Cu3Ti (space group P4/mmm, No. 123)
functional: BEEF-vdW
bulk elastic modulus: 116 GPa

PtPdK4S4 (space group Cm, No. 8)
functional: PET-OMAD-S (machine-learned potential)
bulk elastic modulus: 35 GPa

Al2PBi (space group Pmc21, No. 26)
functional: PET-OMAD-S (machine-learned potential)
bulk elastic modulus: 59 GPa

AlGaHgTe3Se (space group P1, No. 1)
functional: SevenNet-l3i5+D3(BJ) (machine-learned potential)
bulk elastic modulus: 32 GPa

LuCaS2 (space group P4/mmm, No. 123)
functional: PBEsol
bulk elastic modulus: 87 GPa

FrBr2 (space group C2/m, No. 12)
functional: PBEsol
bulk elastic modulus: 8 GPa

ScYC (space group P2/m, No. 10)
functional: HSE06
bulk elastic modulus: 77 GPa

GaZnPt6 (space group Cmmm, No. 65)
functional: PET-OMat-S (machine-learned potential)
bulk elastic modulus: 202 GPa